Computed values

We ran DFT-LDA on defect chalcopyrite cadmium aluminum selenide (ε_biax = +0.8% in the (001) plane) and found that its energy relative to the unstrained cell is 0.439 meV/atom and its mean in-plane stress, positive in tension is 0.357 GPa.

When cadmium(II) sulfide (#160) (ε_[1-100] = +3%, uniaxial) is calculated with PET-OMat-S+D3(BJ) (machine-learned potential), the energy relative to the unstrained cell is 3.304 meV/atom and the uniaxial stress, positive in tension is 1.429 GPa.

When plattnerite (lead(IV) oxide) (ε_biax = +1% in the (110) plane) is calculated with SCAN+rVV10, the energy relative to the unstrained cell is 2.489 meV/atom and the mean in-plane stress, positive in tension is 3.771 GPa.

When α-zinc phosphide (ε_[001] = +2.4%, uniaxial) is calculated with DFT (PBEsol), the energy relative to the unstrained cell is 2.278 meV/atom and the uniaxial stress, positive in tension is 2.145 GPa.

When SSb (#164) (under biaxial strain of +1% in the (0001) plane, other dimensions fixed) is calculated with PET-OMat-S+D3(BJ) (machine-learned potential), the energy relative to the unstrained cell is 1.754 meV/atom and the mean in-plane stress, positive in tension is 1.108 GPa.

When purple plague (AuAl₂) (#225) (applied [001]–[110] shear of +3%) is calculated with MACE-MPA-0 (machine-learned potential), the energy relative to the unstrained cell is 3.022 meV/atom and the shear stress is 1.731 GPa.

We ran MACE-MPA-0 (machine-learned potential) on CrCsTe₂ (#160) (ε_biax = +1% in the (0001) plane) and found that its energy relative to the unstrained cell is 1.350 meV/atom and its mean in-plane stress, positive in tension is 0.629 GPa.

We ran MACE-MPA-0 (machine-learned potential) on FO₂RbSe (#11) (ε_biax = -0.8% in the (001) plane) and found that its energy relative to the unstrained cell is 0.358 meV/atom and its mean in-plane stress, positive in tension is -0.320 GPa.